[PBEsol+D3] InGaSeTe (space group P3m1), sheet, 1 layer (remark: doubtful): IP = 5.34 eV
[LDA] ScPt5P (space group P4/mmm), neutral Sc-on-Pt antisite defect (11-fold site), 28-atom supercell, elemental reference states (remark: doubtful: it includes the strain energy of another functional's geometry): defect formation energy = -0.68 eV
[HSE] PdPtGe (space group P63mc), neutral native Pt interstitial, supercell of 36 atoms: near-Fermi-level density of states (DOS, window half-width ≈ 0.4 eV) = 0.264 states/eV per atom
[MACE-MPA-0 (machine-learned potential)] Ti3Ir2CoIn2Al (space group Amm2): bulk modulus B0 = 146 GPa
[r2SCAN+D3(BJ)-ATM] NaLiTa2S4 (space group P-3m1): enthalpy of formation = -1.50 eV/atom
[r2SCAN+SOC] WMo4Ge10 (space group Fmmm), Bi substituting for Ge (next to 5 Ge, 2 Mo and 3 W), 1 in 30 (remark: doubtful: it includes the strain energy of another functional's geometry): substitutional energy = 2.68 eV
[EAM (force field)] PtAgCu5Al (space group R3m) (remark: without LO-TO splitting): highest phonon wavenumber at q = 0 (without LO–TO splitting) = 273 1/cm
[HSE] HfIrNi (space group P21/m): near-Fermi-level density of states (DOS, window half-width ≈ 0.4 eV) = 0.515 states/eV per atom